With r2SCAN, we obtain for the (100) facet of Tb$_{3}$Pd$_{3}$Ga$_{8}$ intermetallic in Imm2, orthorhombic an adsorption energy of whole H2 in r2SCAN of -0.22 eV. With r2SCAN, we obtain for the (001) facet of LaY$_{2}$S$_{4}$ (lanthanum yttrium sulfide) in Cmcm, orthorhombic an adsorption energy of whole H2 in r2SCAN of -0.15 eV. With r2SCAN, we obtain for the (131) facet of ThCoGe$_{2}$ (thorium cobalt germanide) in Cmcm, orthorhombic an adsorption energy of whole H2 in r2SCAN of -0.35 eV. Calculations on the (001) facet of SrCu$_{9}$Al$_{4}$ intermetallic in I4/mcm, tetragonal with r2SCAN yield an adsorption energy of whole H2 in r2SCAN of -0.08 eV. Calculations on the (11$\bar{2}$0) facet of MgW$_{6}$O$_{12}$ (magnesium tungsten oxide) in R$\bar{3}$, rhombohedral with r2SCAN yield an adsorption energy of whole H2 in r2SCAN of -0.34 eV. Calculations on the (111) surface of PbLa2S4 in Fd-3m with r2SCAN yield an adsorption energy of whole H2 in r2SCAN of -0.14 eV. With r2SCAN, we obtain for Dy$_{2}$Mg$_{2}$NiCuBi$_{4}$(10$\bar{1}$16) in R3m, rhombohedral an adsorption energy of whole H2 in r2SCAN of -0.65 eV. With r2SCAN, we obtain for the (10$\bar{1}$1) facet of KW$_{3}$Te$_{3}$ (potassium tungsten telluride) in R$\bar{3}$, rhombohedral an adsorption energy of whole H2 in r2SCAN of -0.39 eV. Calculations on Mg$_{3}$B$_{2}$O$_{2}$(10$\bar{1}$7) in R$\bar{3}$m, rhombohedral with r2SCAN yield an adsorption energy of whole H2 in r2SCAN of -0.25 eV. Calculations on the (01$\bar{1}$2) facet of Ho$_{2}$S$_{3}$ (holmium sulfide) in R$\bar{3}$c, rhombohedral with r2SCAN yield an adsorption energy of whole H2 in r2SCAN of -0.17 eV. Calculations on the (001) surface of RhPdAuIn2 in Amm2 with r2SCAN yield an adsorption energy of whole H2 in r2SCAN of -0.29 eV. With r2SCAN, we obtain for the (010) facet of BeZr$_{4}$Ta$_{2}$Br$_{12}$ (beryllium zirconium tantalum bromide) in P$\bar{1}$, triclinic an adsorption energy of whole H2 in r2SCAN of -0.23 eV.